Crystal & System & Functional & Remark & Result \\
\hline
bare TiN(100) & ordered monolayer of the phosphonic acid C8H19O3P (R-PO(OH)2 → RPO3H* + ½ H2, R = octyl), 4.48 molecules per nm², 2 per cell & optB88-vdW on rev-vdW-DF2 geometries & this kind of calculation missed its lab check; such changes were mostly too negative; noisy by about 0.05 eV & change in work function after coating (Δφ) 0.41 eV \\
4H-SiC(0001), with one OH on each top Si atom & ordered monolayer of the silanetriol C8H20O3Si (O-H* + R-Si(OH)3 → O-Si(OH)2R* + H2O, R = octyl), 4.88 × 10¹⁴ molecules/cm², 2 per cell & BEEF-vdW on rev-vdW-DF2 geometries & this kind of calculation missed its lab check; on the hexagonally stacked one of this polytype's two terraces; such changes were mostly too negative; the silanes aren't cross-linked & coating-induced work function change Δφ from the vacuum level shift under flat-band conditions 0.31 eV \\
Si(100)-(2×1), with one H on each dimer atom & ordered monolayer of the alkene C14H12 (Si-H* + R-CH=CH2 → Si-CH2CH2R*, R = biphenyl-4-yl), 3.38 molecules per nm², 2 per cell & r2SCAN+rVV10 on rev-vdW-DF2 geometries & this kind of calculation missed its lab check; such changes were mostly too negative & coating-induced work function change Δφ from the vacuum level shift under flat-band conditions -0.56 eV \\
bare (111) surface of Cu$_2$O & ordered monolayer of the thiol C11H24S (R-SH → RS* + H*, R = undecyl, H* on a surface anion), 4.84 × 10¹⁴ molecules/cm², 3 per cell & r2SCAN+rVV10 on rev-vdW-DF2 geometries & this kind of calculation missed its lab check; such changes were mostly too negative; a non-stoichiometric surface may be more stable; the molecules pull a cation off the surface, and may etch it & coating-induced work function change Δφ from the vacuum level shift under flat-band conditions -1.66 eV \\
bare Cu(111) & ordered monolayer of the phosphonic acid C8H19O3P (R-PO(OH)2 → RPO3* + H2, R = octyl), 3.64 molecules per nm², 1 per cell & r2SCAN+rVV10 on rev-vdW-DF2 geometries & this kind of calculation missed its lab check; such changes were mostly too negative & change in work function after coating (Δφ) -0.75 eV \\
clean (001) surface of monoclinic HfO$_2$ & ordered monolayer of the phosphonic acid C10H6F17O3P (R-PO(OH)2 → RPO3H* + H*, R = 1H,1H,2H,2H-perfluorodecyl, H* on a surface anion), 2.53 × 10¹⁴ molecules/cm², 2 per cell & BEEF-vdW on rev-vdW-DF2 geometries & this kind of calculation missed its lab check; such changes were mostly too negative; protons moved, so the layer isn't quite the equation's product; includes a rearrangement of the surface & coating-induced work function change Δφ from the vacuum level shift under flat-band conditions -0.54 eV \\
bare Ru(0001) & ordered monolayer of the thiol C6H6S (R-SH → RS* + ½ H2, R = phenyl), 3.17 molecules per nm², 1 per cell & BEEF-vdW on rev-vdW-DF2 geometries & this kind of calculation missed its lab check; such changes were mostly too negative & change in work function after coating (Δφ) -1.54 eV \\
clean W(110) & ordered monolayer of the alcohol C8H18O (R-OH → RO* + ½ H2, R = octyl), 4.04 × 10¹⁴ molecules/cm², 2 per cell & optB88-vdW on rev-vdW-DF2 geometries & this kind of calculation missed its lab check; such changes were mostly too negative; noisy by about 0.05 eV & change in work function after coating (Δφ) -2.20 eV \\